Compound; Space group; System; Theory; Conduction band minimum below the vacuum level [eV]
AlGaN₂ (100) surface; Pca2₁; d_slab = 5.5 Å; PBEsol; 3.58